DFT results

non-crystalline Ga-Zn oxide of metal composition Ga:Zn = 2:1, O atom (bonded to 3 Ga; 2.86 Å from the defect) at an O vacancy holding one H (charge -1; as H on metal; the missing O was bonded to 3 Ga; nearest metals Ga at 1.4 Å, Ga at 1.6 Å, Ga at 2.2 Å, Ga at 3.4 Å and Zn at 3.4 Å) by r2SCAN (remark: such values missed their lab check; a learned potential made the glass; metals trap two of the electrons, and in HSE06 such forms are almost never as stable as charge +1) → quadrupole coupling C_Q of ¹⁷O 5.47 MHz, field-gradient asymmetry η 0.84
clean AlAs(110), band of the umbrella of CH3 bonded to C (3 modes per cell) at the reacting site after the step AsH2C(CH3)3(g) → AsHC(CH3)3* + H* (at two bonded surface atoms (bare Al and bare As)), 1.4 nm² surface cell by PBEsol (remark: the product may have lower forms) → harmonic wavenumber (intensity-weighted mean) 1321 cm-1
α-quartz SiO2 [P3221], C on Si's site next to P on Si's site, charge 0, spin 1/2, about C1 symmetry, nucleus: O with 1 C at 1.35 Å and 1 Si at 1.62 Å, 1.35 Å from the atom with the most spin by HSE06 (remark: this charge is never the stable one) → principal ¹⁷O hyperfine value (smallest in size) -2.07 MHz, principal ¹⁷O hyperfine value (middle in size) -3.13 MHz, principal ¹⁷O hyperfine value (largest in size) -52.0 MHz, core-polarization part of the isotropic ¹⁷O hyperfine coupling 11.6 MHz
pristine TiN(100), reaction Ru(chd)(CO)3 → C9H7O3Ru* + H* (by C-H scission, on the surface's metal atoms; Ru(chd)(CO)3 = tricarbonyl(1,3-cyclohexadiene)ruthenium) at a full inhibitor layer of butanethiol (bound by BuSH → C4H9S* + ½ H2; 5.6 per nm²), less one molecule per cell,, 10 Pa gas pressure, 1.78 nm² cell by transition-state theory on r2SCAN+rVV10 (remark: not checked against measurements; from a constrained structure, not a true saddle; the final products' energy is unknown; the reference layer relaxed to a lower form; with estimated vibrations) → log10 of the net rate per site in s⁻¹, ignoring competing reactions (150 °C) -33.1, log10 of the net rate per site in s⁻¹, ignoring competing reactions (250 °C) -27.1, log10 of the net rate per site in s⁻¹, ignoring competing reactions (350 °C) -23.1
non-crystalline Ga-Zn oxide of metal composition Ga:Zn = 1:5, O atom (bonded to 1 Ga and 2 Zn; 2.87 Å from the defect) at an O vacancy holding one H (charge -1; as H on metal; the missing O was bonded to 1 Ga and 3 Zn; nearest metals Zn at 1.4 Å, Zn at 1.9 Å, Zn at 2.0 Å, Ga at 2.3 Å and Zn at 3.3 Å) by r2SCAN (remark: such values missed their lab check; a learned potential made the glass; it may ionize in a larger cell; metals trap two of the electrons, and in HSE06 such forms are almost never as stable as charge +1; the sign means little, as η is near 1) → quadrupole coupling C_Q of ¹⁷O 4.48 MHz, field-gradient asymmetry η 0.93
SiMe3(NMe2) adsorbed on amorphous Al2O3 with 7.2 OH per nm², coverage 0.90 per nm², intact by RPBE-D3//r2SCAN+rVV10 (remark: not checked against measurements; one small patch, and a learned potential made the glass; the surface is metastable, as it has a lower form) → adsorption energy (negative if bound) -1.13 eV
ZnF2(110), reaction Zn(CH3)* + F* + Al(CH3)3(g) → Zn(CH3)2* + AlF(CH3)2(g) at a top Zn atom (originally bonded to 5 F), 1.65 nm² cell by r2SCAN+rVV10 (remark: not checked against measurements; a state may be metastable) → reaction energy of the ligand's uptake 0.78 eV
amorphous SiOCN containing 11 atomic percent hydrogen (modeled as Si$_{40}$O$_{40}$N$_{18}$C$_{10}$H$_{14}$), reaction Si-N + H2 → Si-H + H-N of one molecule with one Si-N bond, at one 1.75 Å bond picked for a low product, with the attacked Si bonded to 2 O and 2 N, and the leaving N to 3 Si at angles of 125° and 126° to the bond, at the transition state by r2SCAN+rVV10 (remark: the glass is a bond-switching model) → Bader charge of the attacked Si 3.14 e, Bader charge of the leaving N -2.09 e, Bader charge of the molecule's attacking H -0.57 e, Bader charge of the transferred H 0.37 e
the gas-phase reaction Ru(CO)4(SMe2) → Ru(CO)3(SMe2) + CO by PBE0-D3(BJ) (remark: this method missed its lab check) → bond dissociation enthalpy at 298 K 127.8 kJ/mol, reaction entropy at 298 K and 1 bar 152 J/(mol K)
amorphous In-Ga oxide (In:Ga = 1:5), Ga atom (bonded to 5 O; 2.27 Å from the defect) at interstitial H (charge +1; as a hydroxyl; nearest metals Ga at 2.3 Å, Ga at 2.4 Å, Ga at 2.5 Å, In at 3.1 Å and In at 3.2 Å) by r2SCAN (remark: such values missed their lab check; a learned potential made the glass) → quadrupole coupling C_Q of ⁷¹Ga -27.3 MHz, field-gradient asymmetry η 0.18
bare W(110), HfCl4 adsorbed on a full inhibitor layer of 1,3-dimethylimidazol-2-ylidene (bound by IMe → C5H7N2* + ½ H2; 3.4 per nm²), 1.48 nm² cell by r2SCAN+rVV10 (remark: not checked against measurements) → molecular adsorption energy (negative if bound) -0.83 eV
vapor-phase In(SH)$_{2}$ splitting into neutral In(SH) and SH fragments by ωB97M-V//ωB97X-D3(BJ) (remark: not checked against measurements) → bond dissociation energy at 0 K 1.40 eV